DFT results

formula	symmetry	case	theory	remark	result
Mg2Cd3S3Te2	Cm	neutral Te vacancy (next to 1 Cd and 3 Mg), 30-atom cell	HSE06	-	calculated widest gap near the Fermi level 1.061 eV; calculated gap between filled and empty levels 1.061 eV
YCoSi	P4/nmm	(100) surface, 5.9 Å film	r²SCAN+rVV10	-	surface energy 1.94 J/m2
monoclinic intermetallic Ba2Cu4Zn5	#12	(100) slab, 15.3 Å film	rev-vdW-DF2	doubtful: it includes the strain energy of another functional's geometry	surface energy 1.03 J/m2
CaMo2Ge2C	P4/mmm	neutral Ca-on-Mo antisite, 24-atom cell	r2SCAN	-	mean outward shift of the defect site's first shell of neighbours 0.101 Å; largest shift of a host atom 0.109 Å